DFT results

| Formula | System | Functional | Remark | Result |
|---|---|---|---|---|
| surface reaction CHCO_ads → CH_ads + CO_ads at the Al/Ru-terminated (110) surface of RuAl | - | r2SCAN+rVV10//rev-vdW-DF2 | the same calculation in rev-vdW-DF2 missed its lab check; the slab's lower magnetic state isn't used | activation barrier from the adsorbed reactant 0.47 eV |
| the reaction cyclo[C(CH2CH3)(SiCl)CHCHCHCH]* → (EtCp)* + SiCl* on Co/Si-terminated CoSi2(110) | - | optB88-vdW//rev-vdW-DF2 | the same calculation in rev-vdW-DF2 missed its lab check | activation barrier from the adsorbed reactant 0.86 eV |
| the reaction H2* → 2 H* on Mo(110) precovered with 2.3 (EtCp) per nm² | 1.75 nm² cell | optB88-vdW//rev-vdW-DF2 | the same calculation in rev-vdW-DF2 missed its lab check on clean surfaces' barriers; an adsorbed state may be short-lived; it may split as it lands; the saddle has no imaginary mode on a rigid slab; the saddle is mainly another motion than the bond's breaking | activation barrier from the adsorbed reactant 0.01 eV |
| CHCF₂(a) → CCF₂(a) + H(a) on the Ir(100) facet | - | rev-vdW-DF2 | this method missed its lab check; the saddle has no imaginary mode on a rigid slab | activation barrier from the adsorbed reactant 0.69 eV |
| the reaction Ni(Me-amd)2* → Ni(Me-amd)* + Me-amd* on Ni/Si-terminated NiSi(111) precovered with 7.8 Ni per nm² | 1.54 nm² cell, Me-amd: N,N'-dimethylacetamidinate | rev-vdW-DF2 | this method missed its lab check on clean surfaces' barriers; the surface itself rearranges; the saddle has no imaginary mode on a rigid slab | activation barrier from the adsorbed reactant 0.47 eV |
| the reaction Ti(N(CH3)2)3(Cp)* → Ti(N(CH3)2)2(Cp)* + N(CH3)2* on Si-terminated C54-TiSi2(111) precovered with 13.2 H per nm² | 1.82 nm² cell | optB88-vdW//rev-vdW-DF2 | the same calculation in rev-vdW-DF2 missed its lab check on clean surfaces' barriers; the surface itself rearranges; the layer rearranges into a lower form than its reference; counts from the reactant's rearranged layer; the top may be too high, as its layer is in a higher form than the reactant's; the search may have missed a lower arrangement of the layer; may include a further rebuilding of the surface | activation barrier from the adsorbed reactant 1.38 eV |
| reaction N2H4* → 2 NH2* on Ru(0001) precovered with 1.3 chd per nm² | 1.59 nm² cell, chd: 1,3-cyclohexadiene | r2SCAN+rVV10//rev-vdW-DF2 | the same calculation in rev-vdW-DF2 missed its lab check on clean surfaces' barriers; the search may have missed a lower arrangement of the layer | activation barrier from the adsorbed reactant 0.53 eV; reverse activation barrier from the separately adsorbed products 2.41 eV |
| reaction Al(CH3)* → Al* + CH3* on Al-terminated γ-TiAl(110) precovered with 11.0 C per nm² | 1.37 nm² cell | optB88-vdW//rev-vdW-DF2 | the same calculation in rev-vdW-DF2 missed its lab check on clean surfaces' barriers; the surface itself rearranges; the layer rearranges into a lower form than its reference; the layer has a lower arrangement that the search missed; the saddle has no imaginary mode on a rigid slab; counts from the reactant's rearranged layer; may include a further rebuilding of the surface | activation barrier from the adsorbed reactant 1.09 eV |
| CH₃N(CH)CH₃* → N(CH₃)₂* + CH* on D0₂₃ ZrAl₃(110) (Al-terminated) | - | RPBE//rev-vdW-DF2 | - | activation barrier from the adsorbed reactant 0.68 eV |
| surface reaction MoO₂Br₂_ad → MoOBr₂_ad + O_ad on Si-terminated MoSi₂(112) (tetragonal phase) in the presence of 7.3 coadsorbed H per nm² | 1.24 nm² cell | RPBE//rev-vdW-DF2 | the surface itself rearranges; the layer rearranges into a higher form than its reference, and a lower one may exist | activation barrier from the adsorbed reactant 0.62 eV; energy of the transition state relative to the gas-phase reactant -0.25 eV; energy of the transition state less that on the clean surface, both relative to the gas 0.79 eV |
| NO* → N* + O* on Al-terminated NiAl(100) | - | optB88-vdW//rev-vdW-DF2 | the same calculation in rev-vdW-DF2 missed its lab check | activation barrier from the adsorbed reactant 0.01 eV |
| dissociation of RhO(hfac)* into RhO* and hfac* on Rh(100) | hfac: hexafluoroacetylacetonate | RPBE//rev-vdW-DF2 | an earlier saddle may be higher | activation barrier from the adsorbed reactant 0.52 eV |
| fluorine transfer from adsorbed SiF₃CH₃ to the Si-terminated HfSi(210) surface (b < c < a setting) to form adsorbed SiF₂CH₃ | - | rev-vdW-DF2 | this method missed its lab check; DFT didn't follow the whole path | activation barrier from the adsorbed reactant 0.41 eV; energy of the transition state relative to the gas-phase reactant -0.16 eV |
| reaction Al(N(CH3)2)3* → Al(N(CH3)2)2* + N(CH3)2* on Al/Sc-terminated Al3Sc(111) precovered with 10.3 Sc per nm² | 2.03 nm² cell | rev-vdW-DF2 | this method missed its lab check on clean surfaces' barriers; the surface itself rearranges | activation barrier from the adsorbed reactant 0.22 eV; energy of the transition state relative to the gas-phase reactant -3.59 eV; energy of the transition state less that on the clean surface, both relative to the gas -2.05 eV |
| the reaction AlI3* → AlI2* + I* on Al-terminated Al3Ta(110) precovered with 8.6 Cl per nm² | 1.4 nm² cell | optB88-vdW//rev-vdW-DF2 | the same calculation in rev-vdW-DF2 missed its lab check on clean surfaces' barriers; the surface itself rearranges; the layer rearranges into a lower form than its reference; the layer has a lower arrangement that the search missed; counts from the reactant's rearranged layer; may include a further rebuilding of the surface | activation barrier from the adsorbed reactant 1.28 eV |
| the reaction cyclo[C(CH3)N(CH3)SiN(CH3)]* → SiN(C(CH3)(NCH3))(CH3)* on Ni(111) | - | optB88-vdW//rev-vdW-DF2 | the same calculation in rev-vdW-DF2 missed its lab check | activation barrier from the adsorbed reactant 0.43 eV |
| the reaction Al(CH3)2Cl* → Al(CH3)Cl* + CH3* on Al-terminated θ-CuAl2(001) precovered with 8.2 Cl per nm² | 1.46 nm² cell | r2SCAN+rVV10//rev-vdW-DF2 | the same calculation in rev-vdW-DF2 missed its lab check on clean surfaces' barriers; the surface itself rearranges; the layer rearranges into a higher form than its reference, and a lower one may exist; only an estimate, as no saddle converged | activation barrier from the adsorbed reactant 1.77 eV; energy of the transition state relative to the gas-phase reactant 1.35 eV |
| elementary step SiH₃CH₃(ads) → SiH₂CH₃(ads) + H(ads) on CsCl-structured RuSi(110) terminated by both Ru and Si, at CO precoverage of 6.2 nm⁻² | 0.97 nm² cell | RPBE//rev-vdW-DF2 | it may split as it lands | activation barrier from the adsorbed reactant 0.67 eV |
| dissociation of adsorbed SiI₂N(CH₃)₂ into adsorbed SiIN(CH₃)₂ and I on the Si/Ti-terminated Ti₅Si₃(0001) surface | - | r2SCAN+rVV10//rev-vdW-DF2 | the same calculation in rev-vdW-DF2 missed its lab check; run without spin, with rev-vdW-DF2's change with spin added; the program warned about an electronic state | activation barrier from the adsorbed reactant 0.82 eV |
| Rh(CH₂CHCH₂)(CO)₂* → Rh(CH₂CHCH₂)(CO)* + CO* on the (110) face of RhAl, Al/Rh-terminated, with 5.9 CH₃ nm⁻² preadsorbed | 1.01 nm² cell | optB88-vdW//rev-vdW-DF2 | the same calculation in rev-vdW-DF2 missed its lab check on clean surfaces' barriers; the saddle has no imaginary mode on a rigid slab | activation barrier from the adsorbed reactant 0.35 eV; energy of the transition state relative to the gas-phase reactant -1.75 eV; energy of the transition state less that on the clean surface, both relative to the gas 0.88 eV |
| dissociation of adsorbed HfHCl₂ into adsorbed HfHCl and Cl on the Hf/N-terminated HfN(100) surface | - | rev-vdW-DF2 | this method missed its lab check | activation barrier from the adsorbed reactant 0.72 eV |
| H loss from SiH₃CH₃* to give SiH₂CH₃* and H* on the Si-terminated (111) facet of NiSi₂ already carrying 15.6 Ni adatoms per nm² | 1.15 nm² cell | optB88-vdW//rev-vdW-DF2 | the same calculation in rev-vdW-DF2 missed its lab check on clean surfaces' barriers | activation barrier from the adsorbed reactant 0.10 eV; reverse activation barrier from the separately adsorbed products 0.07 eV; energy of the transition state relative to the gas-phase reactant -1.29 eV |
| the reaction tmm* → CH2C(CH)CH2* + H* on Al/Cu-terminated η2-CuAl(001) (axes b < c < a) | tmm: trimethylenemethane | RPBE//rev-vdW-DF2 | - | activation barrier from the adsorbed reactant 2.03 eV |